Computed values

* TiN(111), with a full layer of O in the places of the next N, and H on one O in three, reaction O-[C6H11]* + Hf(NMe2)4 → O-Hf(NMe2)3* + [C6H11]NMe2 (Hf(NMe2)4 = tetrakis(dimethylamido)hafnium) at a full inhibitor layer of 3-hexyne (bound by hexyne + H* → C6H11*; 3.1 per nm²), less one molecule per cell,, 1.62 nm² cell: optB88-vdW//r2SCAN+rVV10 (remark: not checked against measurements; a surface atom is drawn up, over an unknown barrier; from a constrained structure, not a true saddle; other bonds change too) apparent activation energy relative to the separated reactants 2.46 eV, activation energy from the adsorbed state 3.29 eV